Simulation summary

According to ωB97M-V/SMD//B3LYP-D4 with no outer waters, [La(C2O4)2(H2O)4]⁻ in aqueous solution (dodecahedral, singlet, ligand bound by 4 carboxyl O; ligand, in any protonation state: oxalate) has an IAO partial charge of La of 1.66 e, a mean intrinsic atomic orbital charge per oxalate ligand of -1.59 e, a mean IAO partial charge on the H₂O ligands of 0.13 e and an intrinsic atomic orbital (IAO) charge of the most positive hydrogen of 0.425 e.